Simulation summary

Formula  Symmetry  Theory  Remark  Highest Γ-point phonon frequency [cm⁻¹]
GeZrN2  R-3m, rhombohedral  rVV10  without LO-TO splitting  530
ScPb2BiO6  P4/mmm, tetragonal  MACE-MPA-0+D3(BJ) (machine-learned potential)  without LO-TO splitting  653